Simulation summary

| Compound | Symmetry | Theory | Atomic volume [Å³/atom] |
|---|---|---|---|
| NbAu | Cmme | r2SCAN | 17.6 |
| AuCoS$_2$ | R$\bar{3}$m | optB88-vdW | 17.2 |
| ordered In$_{0.5}$Al$_{0.5}$GaPBi | Amm2 | r2SCAN | 27.1 |
| Ta$_3$Nb$_2$Bi | Cmmm | HSE06 | 18.8 |